Computed values

crystal	symmetry	functional	result
CoMn	P4/mmm, tetragonal	DFT-LDA	net magnetic moment 0.3 μB per atom
AuAg4	I4/m, tetragonal	DFT-LDA	density of states within about 0.2 eV of the Fermi level 0.257 states/eV per atom